DFT results

At the RPBE + a wind-force scattering model level, the exchange of a solute Re atom with a neighboring Ru vacancy in Ru (P63/mmc) (2.7 Å hop along (1, 1, 0) in fractional coordinates) (remark: the same calculation in r2SCAN missed its lab check; its sign is often wrong in transition metals) shows a wind effective charge–resistivity product K for current along the hop direction (negative if the atom is pushed with the electrons) of 185 uOhm cm.

According to RPBE + a wind-force scattering model, the exchange of a solute Ta atom with a neighboring Al vacancy in Al (Fm-3m) (2.83 Å hop along (0, 0.5, 0.5) in fractional coordinates) (remark: the same calculation in r2SCAN missed its lab check) has a wind effective charge–resistivity product K for current along the hop direction (negative if the atom is pushed with the electrons) of -1121 uOhm cm.

According to RPBE + a wind-force scattering model, the exchange of a solute Ni atom with a neighboring Ag vacancy in Ag (Fm-3m) (2.9 Å hop along (0, 0.5, 0.5) in fractional coordinates) (remark: the same calculation in r2SCAN missed its lab check; not relaxed in its magnetic state) has a wind effective charge–resistivity product K for current along the hop direction (negative if the atom is pushed with the electrons) of -201 uOhm cm.

According to LAK + a wind-force scattering model, the exchange of a solute Pt atom with a neighboring Cu vacancy in Cu (Fm-3m) (2.53 Å hop along (0, 0.5, 0.5) in fractional coordinates) (remark: the same calculation in r2SCAN missed its lab check) has a wind effective charge–resistivity product K for current along the hop direction (negative if the atom is pushed with the electrons) of -220 uOhm cm.